DFT results

1. YPt2InP in P4/nmm, No. 129, pressurized to 15 GPa: GGA-PBE density of states within about 0.2 eV of the Fermi level 0.496 states/eV per atom
2. CuReS2Se2 in P3m1, No. 156: DFT-LDA density of states within about 0.2 eV of the Fermi level 0.832 states/eV per atom
3. δ′-Ti2N in I41/amd: rev-vdW-DF2 density of states within about 0.2 eV of the Fermi level 0.422 states/eV per atom
4. niobium in Fm-3m, No. 225: DFT-LDA density of states within about 0.2 eV of the Fermi level 1.553 states/eV per atom
5. LaBC in I4mm, No. 107: r²SCAN density of states within about 0.2 eV of the Fermi level 0.412 states/eV per atom, mean Fermi velocity 2.329 10⁵ m/s
6. Pt2Au in P-3m1, No. 164, keeping the Pt2Pd lattice: PW91 density of states within about 0.2 eV of the Fermi level 1.155 states/eV per atom, mean Fermi velocity 4.144 10⁵ m/s
7. Si4C3Ge in Amm2, No. 38, uniaxial strain ε = -1% along [001]: r²SCAN density of states within about 0.2 eV of the Fermi level 0.091 states/eV per atom, energy relative to the unstrained cell 1.041 meV/atom, uniaxial stress, positive in tension -2.552 GPa
8. SrInVO4 in I4mm, No. 107, pressurized to 2.5 GPa: WC (remark: doubtful: the cells may be in different spin or electronic states, so their differences needn't come from the stated change) density of states within about 0.2 eV of the Fermi level 0.260 states/eV per atom